| crystal | space group | theory | result |
|---|---|---|---|
| In2P4SnZn | I-42m, tetragonal | DFT-HSE06 | n-type Fermi surface complexity factor Nv*K* from HSE06 0.9; HSE06 conduction-band effective mass in the light-mass direction 0.10 m_0; HSE06 electron effective mass along the heaviest direction 0.11 m_0; minimum vertical separation between the two lowest conduction bands near the CBM (HSE06) 0.66 eV; assured electron Fermi-surface complexity factor Nv*K* at the HSE06 level 0.9; assured DOS mass md* for electrons from HSE06 0.10 m_0 |
| CuPt-ordered GaAlAs2 | R3m | DFT-HSE06 | n-type Fermi surface complexity factor Nv*K* from HSE06 1; HSE06 conduction-band effective mass in the light-mass direction 0.09 m_0; HSE06 electron effective mass along the heaviest direction 0.17 m_0; minimum vertical separation between the two lowest conduction bands near the CBM (HSE06) 0.94 eV; assured electron Fermi-surface complexity factor Nv*K* at the HSE06 level 1; assured DOS mass md* for electrons from HSE06 0.11 m_0 |
| zinc telluride | F-43m, cubic | DFT-HSE06 | n-type Fermi surface complexity factor Nv*K* from HSE06 0.9; HSE06 conduction-band effective mass in the light-mass direction 0.12 m_0; HSE06 electron effective mass along the heaviest direction 0.12 m_0; minimum vertical separation between the two lowest conduction bands near the CBM (HSE06) 2.98 eV; assured electron Fermi-surface complexity factor Nv*K* at the HSE06 level 0.9; assured DOS mass md* for electrons from HSE06 0.12 m_0 |
| Ba3Ge2Sb4 | P2_1/c, monoclinic | DFT-HSE06 | n-type Fermi surface complexity factor Nv*K* from HSE06 2.3; HSE06 conduction-band effective mass in the light-mass direction 0.45 m_0; HSE06 electron effective mass along the heaviest direction 1.06 m_0; minimum vertical separation between the two lowest conduction bands near the CBM (HSE06) 0.00 eV; assured electron Fermi-surface complexity factor Nv*K* at the HSE06 level 1.8; assured DOS mass md* for electrons from HSE06 0.94 m_0 |
| MgSb2Sn | I-42d, tetragonal | DFT-HSE06 | n-type Fermi surface complexity factor Nv*K* from HSE06 0.9; HSE06 conduction-band effective mass in the light-mass direction 0.09 m_0; HSE06 electron effective mass along the heaviest direction 0.09 m_0; minimum vertical separation between the two lowest conduction bands near the CBM (HSE06) 0.11 eV; assured electron Fermi-surface complexity factor Nv*K* at the HSE06 level 0.9; assured DOS mass md* for electrons from HSE06 0.08 m_0 |
| SbSiTe3 | R-3, rhombohedral | DFT-HSE06 | n-type Fermi surface complexity factor Nv*K* from HSE06 1.2; HSE06 conduction-band effective mass in the light-mass direction 0.11 m_0; HSE06 electron effective mass along the heaviest direction 0.56 m_0; minimum vertical separation between the two lowest conduction bands near the CBM (HSE06) 0.65 eV; assured electron Fermi-surface complexity factor Nv*K* at the HSE06 level 1.2; assured DOS mass md* for electrons from HSE06 0.17 m_0 |
| Ag2CdS4Si | Pmn2_1, orthorhombic | DFT-HSE06 | n-type Fermi surface complexity factor Nv*K* from HSE06 1; HSE06 conduction-band effective mass in the light-mass direction 0.23 m_0; HSE06 electron effective mass along the heaviest direction 0.26 m_0; minimum vertical separation between the two lowest conduction bands near the CBM (HSE06) 1.16 eV; assured electron Fermi-surface complexity factor Nv*K* at the HSE06 level 1; assured DOS mass md* for electrons from HSE06 0.23 m_0 |
| Bi3O7Sb | P-1, triclinic | DFT-HSE06 | n-type Fermi surface complexity factor Nv*K* from HSE06 2; HSE06 conduction-band effective mass in the light-mass direction 0.73 m_0; HSE06 electron effective mass along the heaviest direction 1.88 m_0; minimum vertical separation between the two lowest conduction bands near the CBM (HSE06) 0.20 eV; assured electron Fermi-surface complexity factor Nv*K* at the HSE06 level 2; assured DOS mass md* for electrons from HSE06 1.58 m_0 |
| AgZn2GaTe4 | Cm | DFT-HSE06 | n-type Fermi surface complexity factor Nv*K* from HSE06 0.8; HSE06 conduction-band effective mass in the light-mass direction 0.13 m_0; HSE06 electron effective mass along the heaviest direction 0.19 m_0; minimum vertical separation between the two lowest conduction bands near the CBM (HSE06) 0.98 eV; assured electron Fermi-surface complexity factor Nv*K* at the HSE06 level 0.8; assured DOS mass md* for electrons from HSE06 0.14 m_0 |
| Ag2BeSiTe4 | I-4, tetragonal | DFT-HSE06 | n-type Fermi surface complexity factor Nv*K* from HSE06 2.1; HSE06 conduction-band effective mass in the light-mass direction 0.33 m_0; HSE06 electron effective mass along the heaviest direction 0.41 m_0; minimum vertical separation between the two lowest conduction bands near the CBM (HSE06) 0.41 eV; assured electron Fermi-surface complexity factor Nv*K* at the HSE06 level 2.1; assured DOS mass md* for electrons from HSE06 0.58 m_0 |
| AgAlTe2 | I-42d | DFT-HSE06 | n-type Fermi surface complexity factor Nv*K* from HSE06 0.9; HSE06 conduction-band effective mass in the light-mass direction 0.15 m_0; HSE06 electron effective mass along the heaviest direction 0.15 m_0; minimum vertical separation between the two lowest conduction bands near the CBM (HSE06) 0.46 eV; assured electron Fermi-surface complexity factor Nv*K* at the HSE06 level 0.9; assured DOS mass md* for electrons from HSE06 0.15 m_0 |
| rock salt indium(III) nitride | Fm-3m, cubic | DFT-HSE06 | n-type Fermi surface complexity factor Nv*K* from HSE06 0.9; HSE06 conduction-band effective mass in the light-mass direction 0.11 m_0; HSE06 electron effective mass along the heaviest direction 0.11 m_0; assured electron Fermi-surface complexity factor Nv*K* at the HSE06 level 0.9; assured DOS mass md* for electrons from HSE06 0.10 m_0 |